Calculated properties

Crystal; Space group; Method; EFG Vzz (W) [×10²¹ V/m²]; η of the EFG at W; EFG Vzz (Mo) [×10²¹ V/m²]; η of the EFG at Mo; Mo NQCC (absolute value) [MHz]; Highest Mo NQR frequency [MHz]
MoWSe2S2; P-3m1; r2SCAN+rVV10; -18.9; 0.00; -5.91; 0.00; 3.15; 0.944